DFT results

optB88-vdW gives the (010) LaCO surface [C2/m, #12] (thickness t = 7.9 Å) a specific surface energy of 1.06 J/m².

PBEsol predicts that the (010) surface of CsVCl6 [C2/m] (10.3 Å film) has a specific surface energy of 0.04 J/m².

r²SCAN gives the (11-20) PdNi5 surface [P-6m2, #187] (thickness t = 5.1 Å) a specific surface energy of 2.02 J/m².

r²SCAN+rVV10 gives the (0001) Ti4Ir2Co surface [R-3m, #166] (thickness t = 13.8 Å) a specific surface energy of 1.74 J/m².